DFT results

pyrochlore Lu2O7V2, bands: r2scan by r²SCAN → frontier d-band width W 1.34 eV, largest transfer integral within the frontier d-band manifold 0.186 eV, variation in orbital energy among the frontier d orbitals 0.31 eV
tetragonal Fe4Pt (I4/m) by r²SCAN → width of the photon-energy interval showing hyperbolic behaviour 0.00 eV, CIELAB chroma 6, lightness L* 81, a* (CIE 1976 L*a*b*) 0.00, CIE 1976 colour parameter b* 6, minimum plasma energy over polarizations 5.57 eV
monoclinic InORb (C2/m) by r2SCAN, of the electrons alone, at long wavelengths → optical anisotropy Δn 0.299, RI 2.226
orthorhombic BiInMnO5 (Pbam), (001)-oriented surface by r2SCAN+U (remark: may be polar) → E_surf 1.47 J/m^2